{"formula": "InAu2Sb", "sg": "R-3m", "xc": "HSE06", "lowest optical phonon at the zone centre (negative if imaginary) [cm⁻¹]": 75.84}
{"formula": "tetragonal ScNiGa₅", "sg": "P4/mmm", "xc": "PET-OMat-S (machine-learned potential)", "volume [Å³ per atom]": 16.5}
{"formula": "CdZn3Se4", "sg": "P-4m2", "xc": "r2SCAN", "lowest optical phonon at the zone centre (negative if imaginary) [cm⁻¹]": 44.89, "mean lattice thermal conductivity at 300 K [W/(m K)]": 7.746, "lattice thermal conductivity across the c axis at 300 K [W/(m K)]": 8.550, "lattice thermal conductivity along the c axis at 300 K [W/(m K)]": 6.139, "mean lattice thermal conductivity at 300 K with a single isotope of each element [W/(m K)]": 7.998}
{"formula": "tetragonal ZrNbMo", "sg": "I4mm", "xc": "MACE-MPA-0 (machine-learned potential)", "energy of formation [eV per atom]": -0.04}
{"formula": "orthorhombic Na₄Br₂IClF₄", "sg": "Amm2", "xc": "PBEsol", "remark": "doubtful", "hole mass (harmonic mean over directions) [m_e]": 2.008}
{"formula": "rhombohedral RbTlSe", "sg": "R3m", "xc": "PBEsol", "elastic constant C13 [GPa]": 14.45, "elastic constant C33 [GPa]": 24.49, "elastic constant C44 [GPa]": 11.03, "Poisson's ratio (Hill average)": 0.310, "longitudinal speed of sound in a polycrystal [km/s]": 2.141, "transverse speed of sound in a polycrystal [km/s]": 1.123}
{"formula": "Mg2Cd3Te5", "sg": "I-4m2", "xc": "r2SCAN", "static permittivity": 9.1}
{"formula": "ZnTaVO6", "sg": "P1", "case": "+1% biaxial strain in the (001) plane", "xc": "PBEsol", "longest distance from Zn to its first shell of neighbours [Å]": 1.990, "strain normal to the (001) plane [%]": -0.232}